Computed values

DFT-r2SCAN gives PtTeSeS3 (space group P-1) (remark: doubtful: it includes the strain energy of another functional's geometry) an alloy formation enthalpy from the C2/m parent compounds PtTeSe4 and PtTeS4 of -1.715 meV atom⁻¹. RPA@r²SCAN gives PtTeSe2S2 (space group P1) (remark: doubtful: it includes the strain energy of another functional's geometry) an alloy formation enthalpy from the C2/m parent compounds PtTeSe4 and PtTeS4 of -1.930 meV atom⁻¹.